r2SCAN+U gives cubic manganese hexafluorozirconate an E above hull of 17 meV per atom and a theoretical density of 3.08 g/cm³. In experiments on it, the density is 3.177 g/cm³ (cubic, ordered ReO3 type, X-ray density).

r2SCAN+rVV10 shifted to the HSE06 gap predicts that C4H11ClSi in Pna2_1 has an optical absorption edge at 1 μm⁻¹ (direct transitions only) of 6.88 eV, a computed absorption onset relative to the band gap of 0.06 eV, an optical absorption edge at 10 μm⁻¹ (direct transitions only) of 7.01 eV, an α_dir(589 nm) of 0.00 per μm and a photovoltaic efficiency limit of a 0.5 μm film from direct optical transitions of 0.0 %.